{"compound": "K7NaO4", "space_group": "Imm2, #44", "method": "r²SCAN+D3(BJ)", "remark": "doubtful", "hole eff. mass (directional harmonic avg.) [m₀]": 4.741}
{"compound": "Ca3Hf2TiIr3Ga3", "space_group": "Imm2, #44", "method": "DFT-HSE06", "hole eff. mass (directional harmonic avg.) [m₀]": 0.633, "VRH shear modulus G [GPa]": 56.65, "VRH-averaged elastic modulus E [GPa]": 148.8, "alloy formation enthalpy from the F-43m parent compounds CaTiIrGa and CaHfIrGa [meV/atom]": -1.819, "ν_H": 0.314, "polycrystalline P-wave velocity [km/s]": 4.463}
{"compound": "Na2Li3SbO5", "space_group": "Cm, #8", "method": "DFT-PBEsol", "remark": "doubtful", "hole eff. mass (directional harmonic avg.) [m₀]": 3.302}
{"compound": "Sn3GeSe4S4", "space_group": "P1, #1", "method": "r²SCAN+D3(BJ)", "hole eff. mass (directional harmonic avg.) [m₀]": 0.590, "alloy formation enthalpy from the Pc parent compounds GeSeS and SnSeS [meV/atom]": 0.441}
{"compound": "Ba2Ag4Sn2SeS5Te2", "space_group": "P1, #1", "method": "DFT-r2SCAN", "hole eff. mass (directional harmonic avg.) [m₀]": 0.470}
{"compound": "KRb3Cl8F4", "space_group": "I4/mmm, #139", "method": "DFT-r2SCAN", "remark": "doubtful", "hole eff. mass (directional harmonic avg.) [m₀]": 2.320}
{"compound": "Zr4I4Br3Cl", "space_group": "P1, #1", "method": "HSE06+D3(BJ)", "hole eff. mass (directional harmonic avg.) [m₀]": 0.870, "alloy formation enthalpy from the Cm parent compounds ZrICl and ZrIBr [meV/atom]": 1.229}
{"compound": "Cs2ZnSi", "space_group": "Cmcm, #63", "method": "r²SCAN+SOC", "hole eff. mass (directional harmonic avg.) [m₀]": 0.627}